Computed values

Mo$_4$Te$_3$ (R$\bar{3}$m, #166), under biaxial strain of +0.8% in the (0001) plane by PBE → density of states within about 0.2 eV of the Fermi level 0.745 states/eV per atom, energy relative to the unstrained cell 1.256 meV/atom, mean in-plane stress, positive in tension 1.577 GPa
C11b Ni$_2$Ta, under biaxial strain of +0.75% in the (100) plane by PBE+SOC → density of states within about 0.2 eV of the Fermi level 0.488 states/eV per atom, mean Fermi velocity 3.799 10⁵ m/s
rock-salt ScBi (Fm-3m) by PBEsol → density of states within about 0.2 eV of the Fermi level 0.202 states/eV per atom, mean Fermi velocity 6.072 10⁵ m/s
Sr2RuSnO6 (I4/m) by PBE → density of states within about 0.2 eV of the Fermi level 0.482 states/eV per atom, spin polarisation near the Fermi level -99.86 %, largest spin moment on one atom 1.327 μB
AlFePtRh (Pmmm, #47) by optB88-vdW → density of states within about 0.2 eV of the Fermi level 0.802 states/eV per atom, mean Fermi velocity 2.792 10⁵ m/s, spin polarisation near the Fermi level -73.81 %, largest spin moment on one atom 3.020 μB
ordered W$_{0.6}$Mo$_{0.4}$ (C2/m, #12), under biaxial strain of +0.8% in the (001) plane by LAK → density of states within about 0.2 eV of the Fermi level 0.427 states/eV per atom
MnNiRhSn (F$\bar{4}$3m, #216), +3% (111) biaxial strain, out-of-plane dimension fixed by revPBE → density of states within about 0.2 eV of the Fermi level 0.778 states/eV per atom, mean Fermi velocity 4.029 10⁵ m/s, spin polarisation near the Fermi level -34.79 %, largest spin moment on one atom 3.741 μB
distrontium rhodate (I4/mmm, #139) by r2SCAN+rVV10 → density of states within about 0.2 eV of the Fermi level 0.297 states/eV per atom, spin polarisation near the Fermi level -86.23 %, largest spin moment on one atom 0.703 μB